DFT results

* Cu replacing Mo at the (103)[010] STGB in C11b MoSi2, substituting on the most compressed Mo site, one solute atom per 0.99 nm²: r²SCAN (remark: not checked against measurements) energy of the segregated solute minus that of the solute on a substitutional site in bulk MoSi2 0.33 eV